Computed values

PBEsol on r2SCAN+rVV10 geometries gives a slab model of the antipolar orthorhombic Pbca HfO2 (100) surface (free-standing, 6 cation layers) (10.0 × 5.2 × 5.0 Å cell setting, surface peroxide formed by adding 1 O per face per 26 Å² cell) (remark: not checked against measurements) a surface formation energy (mean of both faces, relative to the crystal and free O2 at 0 K) of 2.00 J/m², a relative energy ΔE taking the bulk m-phase (P21/c) and isolated O2 at 0 K as zero of 590.0 meV per cation, a bulk energy difference ΔE, parent phase minus monoclinic (P21/c) phase of 42.3 meV per cation, an adsorption energy per O atom as peroxide, relative to the bare film and O2 (negative if favorable) of 0.088 eV and an abs. face-to-face vacuum-level offset of 0.00 eV.